First-principles data

Mg2TiGeO6 [R3], neutral Ti-on-Mg antisite (site 2 of 2), 40-atom cell / DFT (PBEsol) / total spin moment m_s of the cell: 2 μB / maximum local spin moment: 0.584 μB
monostrontium ruthenate [Imma], F_O (5-fold site), sublattice concentration 1/18 / HSE03 / total spin moment m_s of the cell: 11 μB / maximum local spin moment: 1.136 μB